Relaxed structures from a DFT study of a free-standing 1.13 nm thick (112) film of NbAs (I41md); 10 atomic layers, unlike faces with the top one Nb-terminated, with 3.2 H atoms/nm² adsorbed in an ordered layer on the top face

They can include metastable forms, forms that only their symmetry keeps from distorting, and reference structures, such as a clean host or a free molecule. Many lattices were held, and may come from another functional.

A film (10 As, 1 H and 10 Nb atoms), relaxed in PBEsol:
21
Lattice="4.9062 0 0 0 6.3826 0 0 0 24.4" pbc="T T F"
As 3.625 0.332 7.484
As 2.297 3.525 7.484
Nb 4.769 2.609 8.028
Nb 1.153 5.801 8.035
As 1.103 1.259 9.807
As 4.805 4.448 9.805
Nb 3.559 0.353 10.14
Nb 2.348 3.545 10.14
As 3.566 2.194 12.056
As 2.331 5.385 12.058
Nb 1.107 1.294 12.404
Nb 4.788 4.483 12.405
As 1.119 3.138 14.248
As 4.76 6.327 14.235
Nb 3.55 2.238 14.701
Nb 2.333 5.433 14.709
Nb 4.824 0.011 16.722
As 2.368 0.857 16.684
Nb 0.996 3.031 16.734
As 3.491 4.054 16.736
H 4.799 1.701 17.646

A film (10 As, 1 H and 10 Nb atoms), relaxed in PBEsol:
21
Lattice="4.9062 0 0 0 6.3826 0 0 0 24.4" pbc="T T F"
As 3.663 0.29 7.407
As 2.329 3.484 7.411
Nb 4.798 2.573 7.959
Nb 1.188 5.763 7.953
As 1.146 1.221 9.725
As 4.847 4.415 9.727
Nb 3.6 0.317 10.068
Nb 2.389 3.512 10.071
As 3.617 2.157 11.98
As 2.377 5.356 11.998
Nb 1.155 1.255 12.319
Nb 4.827 4.454 12.317
As 1.218 3.103 14.111
As 4.82 6.27 14.155
Nb 3.66 2.232 14.63
Nb 2.373 5.418 14.699
Nb 4.889 0.155 16.646
As 2.413 0.974 16.636
Nb 1.171 3.268 16.563
As 3.674 4.104 16.679
H 3.944 5.947 18.057

A film (10 As, 1 H and 10 Nb atoms), relaxed in PBEsol:
21
Lattice="4.9062 0 0 0 6.3826 0 0 0 24.4" pbc="T T F"
As 3.748 0.377 7.391
As 2.416 3.568 7.39
Nb 4.889 2.654 7.94
Nb 1.276 5.846 7.938
As 1.232 1.304 9.714
As 0.026 4.496 9.712
Nb 3.689 0.401 10.047
Nb 2.477 3.593 10.046
As 3.7 2.243 11.963
As 2.463 5.435 11.96
Nb 1.243 1.342 12.312
Nb 0.015 4.538 12.307
As 1.262 3.188 14.14
As 4.9 0 14.151
Nb 3.688 2.295 14.614
Nb 2.468 5.484 14.604
As 2.519 0.919 16.636
Nb 1.187 3.259 16.626
As 3.642 4.104 16.587
Nb 0.109 6.277 16.637
H 1.206 4.948 17.557

A film (10 As, 1 H and 10 Nb atoms), relaxed in r2SCAN:
21
Lattice="4.9062 0 0 0 6.3826 0 0 0 24.4" pbc="T T F"
As 3.772 0.396 7.32
As 2.395 3.586 7.32
Nb 4.887 2.671 7.895
Nb 1.281 5.861 7.892
As 1.228 1.32 9.687
As 0.033 4.513 9.685
Nb 3.686 0.41 10.009
Nb 2.482 3.602 10.008
As 3.693 2.251 11.957
As 2.473 5.443 11.955
Nb 1.234 1.342 12.31
Nb 0.027 4.539 12.306
As 1.254 3.183 14.166
As 0.003 6.379 14.181
Nb 3.68 2.284 14.633
Nb 2.478 5.473 14.625
As 3.64 4.084 16.629
As 2.529 0.904 16.693
Nb 1.184 3.245 16.667
Nb 0.119 6.255 16.682
H 1.171 4.914 17.65

A film (10 As, 1 H and 10 Nb atoms, net moment 2.9 μB), relaxed in r2SCAN:
21
Lattice="4.9062 0 0 0 6.3826 0 0 0 24.4" pbc="T T F"
As 3.806 0.357 7.294
As 2.361 3.546 7.294
Nb 4.844 2.665 7.897
Nb 1.325 5.857 7.898
As 1.231 1.34 9.703
As 0.031 4.531 9.7
Nb 3.689 0.429 10.007
Nb 2.48 3.622 10.006
As 3.689 2.26 11.96
As 2.479 5.452 11.961
Nb 1.234 1.348 12.311
Nb 0.026 4.546 12.306
As 1.254 3.187 14.166
As 0.01 6.379 14.186
Nb 3.68 2.286 14.631
Nb 2.485 5.474 14.627
As 2.523 0.906 16.686
Nb 1.19 3.23 16.666
As 3.642 4.068 16.653
Nb 0.101 6.261 16.686
H 1.169 4.909 17.633
